Simulation summary

## ruthenium palladium aluminum iodide (RuPd4AlI2) (No. 139)
LDA results
remark: doubtful: it includes the strain energy of another functional's geometry
heat of formation: -0.40 eV per atom

## titanium monosilicide, (010)-cut slab, thickness ≈ 8 Å, Mo substituted for the outermost Ti
PBE results
total magnetic moment per atom: 0.02 μB per atom

## hafnium titanate(010) (No. 18), thickness t = 7.6 Å
HSEsol results
calculated energy gap: 4.18 eV
observed: HfTiO4 (orthorhombic, Pbcn): optical gap = 3.42 eV (film, annealed, indirect allowed transition, XPS Hf:Ti 0.38:0.62, optical absorption)

## Y2CO (R-3m)
r²SCAN results
density of states within about 0.4 eV of the Fermi energy: 0.080 states/eV per atom

## BiSbSe2Te (No. 160), freestanding sheet, 2 monolayers
PBE+D3(BJ) results
ionisation energy: 5.30 eV

## calcium zirconium titanium oxide (Ca2ZrTiO6) (No. 87)
r2SCAN+D3(BJ) results
average volume per atom: 12.0 A^3/atom

## Cd2SSe (P4/nmm), As substituting for S, 1 in 8
rVV10 results
density of states within about 0.4 eV of the Fermi energy: 0.318 states/eV per atom

## titanium vanadium oxide (Ti3VO8) (No. 21)
PBEsol results
cell length a: 5.319 Å
b-axis length: 9.463 Å
length of lattice vector c: 5.321 Å
calculated density: 3.999 g/cc
avg. NN distance rNN: 1.914 Å
mean nearest-neighbour (NN) distance of titanium for a coordination number of 6: 1.948 Å

## Pt6NiIrSi8 (Cm)
LDA results
remark: doubtful: it includes the strain energy of another functional's geometry
heat of formation: -0.73 eV per atom

## intermetallic TiNbRu2(110) (No. 225), thickness t = 6.6 Å
LDA results
remark: doubtful: it includes the strain energy of another functional's geometry
surface energy γ: 2.56 J/m^2

## AlGa5N6 (P31m)
PBEsol results
bulk modulus K: 191 GPa

## vanadium tungsten chromium nitride (VWCrN3) (No. 156), C dopant on a N site (next to 3 Cr and 3 W), dopant: C, 16.7%
PBEsol results
density of states within about 0.4 eV of the Fermi energy: 0.495 states/eV per atom

## Mo4SSe7 (No. 156)
r2SCAN+D3(BJ) results
cell length a: 3.285 Å
length of lattice vector c: 25.83 Å

## zirconium hafnium oxide (ZrHf3O8) (No. 47), neutral Zr-on-Hf antisite (site 3 of 3), 24-atom host supercell
PBEsol results
mean radial shift ⟨Δr⟩ of the defect's first neighbours (negative if inward): 0.014 Å
largest displacement magnitude among host-lattice atoms: 0.016 Å

## IGZO (No. 160), neutral Zn-on-In antisite, 28-atom host supercell
PBE results
mean radial shift ⟨Δr⟩ of the defect's first neighbours (negative if inward): -0.036 Å
largest displacement magnitude among host-lattice atoms: 0.068 Å

## TaNb3Co8 (P-4m2)
MS2 results
density of states within about 0.4 eV of the Fermi energy: 1.276 states/eV per atom

## intermetallic Ru3Rh (No. 187), Au dopant on a Ru site (next to 12 Ru), biaxial ε∥ = -0.5% on (0001), 16.7% Au
PBE results
cell length a: 2.709 Å
length of lattice vector c: 8.926 Å
average distance from the impurity site to the 12 nearest atoms: 2.812 Å
relative variation of the volume per atom: 3.134 %

## BaSbBr(010) (No. 43), thickness t = 7.7 Å
PBEsol results
ionisation energy: 3.24 eV

## MoGeSi(100) (No. 107), thickness t = 8.2 Å
PBE results
density of states within about 0.2 eV of the Fermi energy: 0.664 states/eV per atom

## 4H-tin(IV) sulfide, freestanding sheet, 1-layer-thick film
optB86b-vdW results
cleavage energy Ecl: 0.33 J/m^2

## Rb2SnBr3Cl3 (Fmm2)
PBE results
average volume per atom: 34.5 A^3/atom

## lithium chloride(11-20) (No. 186), thickness t = 11.8 Å
WC results
remark: doubtful: it includes the strain energy of another functional's geometry
surface energy γ: 0.21 J/m^2

## magnesium cadmium zinc telluride (MgCd2ZnTe4) (No. 8), (010) face, thickness t = 11.5 Å
PBE+U results
remark: doubtful: it includes the strain energy of another functional's geometry
surface energy γ: 0.23 J/m^2

## 2H-SiC (P63mc), (10-10) surface, 13.3 Å film, hydrogen-capped
PBEsol results
ionisation energy: 4.94 eV